1. SiTeS (P2$_1$/c): DFT-HSE06 calculated energy band gap 2.80 eV
2. CaSc$_2$Te$_4$ (C2/m): DFT-HSE06 calculated energy band gap 1.11 eV